When a neutral Sr vacancy in Sr2Pd4GeAs3 in P-4m2 (30-atom cell) is calculated with HISS, the near-Fermi-level density of states (DOS, window half-width ≈ 0.4 eV) is 0.398 states/eV per atom.

We ran N12 on a neutral Ni_Pd center in cubic PdNiIn₂ in Fm-3m (periodic cell with 32 atoms) and found that its near-Fermi-level density of states (DOS, window half-width ≈ 0.4 eV) is 0.438 states/eV per atom.